Calculated properties

Within r2SCAN, a Cu-on-Cd substitution (CuCd) in ordered Mg0.25Cd0.25Hg0.5Se in I-42m (1 of 4 replaced) is found to have a theoretical widest gap near the Fermi level of 0.520 eV and a theoretical gap between filled and empty levels of 0.000 eV.

Zr5IrGa2 in I4/mmm was studied in mBEEF (remark: doubtful: it includes the strain energy of another functional's geometry), where its formation energy equals -0.5 eV/atom.

Within vdW-DF-cx, the Y3CoTe(010) surface in P2_1/m (3.9 Å thin film) (remark: doubtful: it includes the strain energy of another functional's geometry) is found to have a surface energy of 1.4 J/m2.

A neutral O vacancy (VO) (site 3 of 3) in Ti3GeO8 in Cmmm (24-atom simulation cell) was studied in r2SCAN, where its mean outward shift of the defect site's first shell of neighbours equals -0.129 Å and its largest shift of a host atom equals 0.666 Å.